Computed values

hybrid DFT (HSE06) gives SrNiO3 (P63mc, #186) a volume of 12.1 Å^3/atom.

vdW-DF-cx predicts that Sc5In2N7 (C2/m, #12) (38% unlike-species pairs, C2/m ordering) has a volume of 11.8 Å^3/atom.